First-principles data

FeLi7O5F [P1] was studied in r²SCAN+U shifted to the HSE06 gap, where its refractive index at long wavelengths equals 1.82, its electronic permittivity equals 3.29, its refractive index at 589 nm equals 2.05, its birefringence at long wavelengths equals 0.135, its birefringence at 589 nm equals 0.234 and its onset of direct absorption at 1 per μm equals 2.28 eV. Within r²SCAN+rVV10, HfBa4P4 [P-43n] is found to have a computed least direct gap with spin-orbit coupling of 1.38 eV. Within r2SCAN, HfPdAl [P-62m] is found to have an interband ε2 (0.5 eV) of 9.0, an interband ε2 (0.75 eV) of 32, an interband ε2 (1 eV) of 35, an interband ε2 (1.25 eV) of 30, an interband ε2 (1.5 eV) of 29 and an interband ε2 (2 eV) of 27. Within r2SCAN, Sr2CaMg9 [R-3m] is found to have a states at the Fermi level per eV per atom of its element (Sr 4d) of 1.11 and a states at the Fermi level per eV per atom of its element (Ca 3d) of 0.89. Within r2SCAN, SnLi2P2O7 [P-1] is found to have a mean electron effective mass of 1.00 m_e. Within r2SCAN, Ca8Si11 [Imm2] is found to have a mean Bader charge (Ca) of 1.34 e and a mean Bader charge (Si) of -0.98 e. KLiReBr6 [P-31c] was studied in r²SCAN+rVV10, where its distance to the next valence band of its spin equals 0.00 eV. Al4NiSrSi2 [P4/mmm] was studied in r2SCAN, where its states at the Fermi level equals 0.21 per eV per atom. Within r2SCAN, In2PtNiMg4 [P-6m2] is found to have a permittivity at 633 nm (ε1) of -2.4 and a permittivity at 633 nm (ε2) of 21. C12H12Cl2CuN2O10 [P-1] was studied in r²SCAN+rVV10, where its formation energy equals -0.23 eV/atom. Within r²SCAN+rVV10, TlNaBr4 [Cmcm] is found to have a formation energy of -0.96 eV/atom. C3H4N4O2 [P21/c] was studied in r²SCAN+rVV10, where its mean Bader basin volume (C) equals 6.6 Å³, its mean Bader basin volume (H) equals 3.7 Å³, its mean Bader basin volume (O) equals 16.9 Å³ and its mean Bader basin volume (N) equals 12.8 Å³. Cu2Ga3Al [P-4m2] was studied in r2SCAN, where its mean Bader charge (Cu) equals -1.04 e, its mean Bader charge (Ga) equals 0.15 e and its mean Bader charge (Al) equals 1.62 e. Zn4NbZr5 [P4/mmm] was studied in r2SCAN, where its shear modulus equals 38.5 GPa, its Young's modulus equals 104 GPa, its Poisson ratio equals 0.35, its density equals 7.14 g/cm³, its hydrostatic bulk modulus equals 112 GPa and its universal anisotropy index equals 3.0. PtNi2Ge [P4/mmm] was studied in r2SCAN, where its interband ε2 (3 eV) equals 13 and its interband ε2 (5 eV) equals 8.4. Within r2SCAN, InZn2Sc2 [Cmmm] is found to have an interband ε2 (0.5 eV) of 60, an interband ε2 (0.75 eV) of 26, an interband ε2 (1 eV) of 16, an interband ε2 (1.25 eV) of 16, an interband ε2 (1.5 eV) of 16 and an interband ε2 (2 eV) of 14. Within r2SCAN, CsCoHfS3 [P21/m] is found to have a hole mass (along b) of 2.0 m_e, a hole mass (at 11° from the normal to the bc plane) of 8.5 m_e and a hole mass (at 11° from c) of 14 m_e. Sn2Ag3Si3P6 [I-43m] was studied in GW (G₀W₀@r²SCAN), where its computed least direct gap equals 0.60 eV, its quasiparticle weight at valence top equals 0.76, its quasiparticle weight at conduction bottom equals 0.76, its computed band gap with spin-orbit coupling equals 0.54 eV and its computed least direct gap with spin-orbit coupling equals 0.59 eV. SnMnTlBr5 [C2/c] was studied in r²SCAN+U+rVV10, where its electron mass (along b) equals 0.84 m_e, its electron mass (at 15° from the normal to the bc plane) equals 0.86 m_e and its electron mass (at 15° from c) equals 2.5 m_e. Pt2InAl [Pmmm] was studied in r2SCAN, where its resistivity times mean free path along worst axis equals 18.0 ×10⁻¹⁶ Ω m². Within r2SCAN, AcCe2LaN4 [P2/m] is found to have an electrons per atom (filled shells, La 5d) of 1.5, a band centre from the Fermi level (filled shells, La 5d) of -2.41 eV, an electrons per atom (filled shells, La 4f) of 0.2, a band centre from the Fermi level (filled shells, La 4f) of -2.29 eV, an electrons per atom (filled shells, Ce 5d) of 1.6 and a band centre from the Fermi level (filled shells, Ce 5d) of -2.68 eV. Within r2SCAN, Sn2CoTi6 [P-62m] is found to have a resistivity times mean free path along worst axis of 83.8 ×10⁻¹⁶ Ω m². SnAgTlS3 [Pnma] was studied in r2SCAN, where its mean Bader basin volume (Tl) equals 30.0 Å³, its mean Bader basin volume (Ag) equals 20.9 Å³, its mean Bader basin volume (Sn) equals 15.1 Å³ and its mean Bader basin volume (S) equals 25.9 Å³. Sc4GeAs3 [Pm-3m] was studied in r2SCAN, where its wavelength (dip in reflectance) equals 600 nm and its reflectance (dip in reflectance) equals 36 %.